1. Cs3MnO5Se (P-1, No. 2): r²SCAN+U crystallographic density Dx 4.34 g/cm^3
2. CuSi2N3 (Imm2): hybrid DFT (HSE06) computed VBM–CBM gap 3.10 eV